Compound; System; Theory; Remark; Result
baddeleyite-type HfO2; pair made of F substituting for O and N substituting for O, charge +1, spin 1/2, on the O site with 3 Hf at a mean 2.08 Å and the O site with 3 Hf at a mean 2.08 Å, about C1 symmetry, nucleus: Hf with 6 O at 2.04 to 2.23 Å and 1 N at 2.12 Å, 2.12 Å from the atom with the most spin; HSE06; this charge is never the stable one; "∫(ρ↑ − ρ↓) dV over the atom's Voronoi cell -0.003 electrons; s contribution to the site's PAW-sphere spin magnetisation -0.001 electrons; atomic d spin population ρ_d (PAW sphere) -0.006 electrons"
Si-doped monoclinic ZrO2 (P21/c) with 6.25% of cation sites doped and uncompensated O vacancies on 1.56% of O sites; fully relaxed, single Zr30Si2O63 SQS; LDA; not checked against measurements; "one third of the trace of the static dielectric tensor at fixed strain 19.8; average high-frequency dielectric constant ε_∞ 5.31; lowest eigenvalue of the clamped static dielectric tensor 17.2; intermediate principal static κ at fixed strain 20.2; largest principal static relative permittivity ε^S 22.0"
SiI4 precursor or reactant on a fluorinated α-Al2O3(0001) surface with 15.3 bridging fluorine atoms per nm²; adsorbed as the whole molecule, 0.73 per square nanometre; r²SCAN+rVV10; -; "Bader charge on the adsorbate (net, positive for electron loss) 0.05 e; VL shift upon adsorption 0.02 eV"
CH3C(N)NCO* fragmentation step giving CH3CN* + NCO* on an Cu(111) slab; -; harmonic transition-state theory on optB88-vdW//rev-vdW-DF2; the same calculation in rev-vdW-DF2 missed its lab check on barriers; "log₁₀ of the forward rate constant k_f (s⁻¹) at 200 °C 8.0; log₁₀ of the forward rate constant k_f (s⁻¹) at 300 °C 8.9; log₁₀ of the forward rate constant k_f (s⁻¹) at 400 °C 9.6; log10(k_rev/s⁻¹) at 300 °C, per site at unit coverages 5.7"
CH3CH2CH2 on Rh(111); -; r²SCAN+rVV10//rev-vdW-DF2; "the same calculation in rev-vdW-DF2 missed its lab check; the slab's lower magnetic state isn't used"; ΔE_f [CH4(g)/H2(g) reference] 1.50 eV
CuAu-I ordered In0.5Ga0.5As; vacant Ga site, total magnetic moment 0 μB for q = -1 and 1 μB for q = -2; HSE06; "the spin is unsure; may be a broken-symmetry spin state; the carrier changes its orbital on the way; such barriers missed their lab check, and real ones can be far lower"; classical electron-capture energy barrier from the crossing of the configuration-coordinate curves, initial charge -1 0.00 eV
gas-phase dissociative ionization e⁻ + SnMe2(OMe) → SnMe2⁺ + OCH3 + 2 e⁻; -; ωB97M-V//ωB97X-D3(BJ); not checked against measurements; minimum energy thermochemically required for the reaction at 0 K 9.85 eV
amorphous InGaZnO4 of low density (5.24 g/cm³); "O atom (bonded to 2 In and 2 Ga; 2.88 Å from the defect) at an O vacancy (charge 0; the missing O was bonded to 2 In and 2 Zn; nearest metals In at 1.5 Å, Zn at 2.3 Å, In at 2.3 Å, Zn at 3.3 Å and Ga at 3.4 Å)"; HSE06 on r²SCAN geometries; "such values missed their lab check; a learned potential made the glass"; ¹⁷O C_Q 3.01 MHz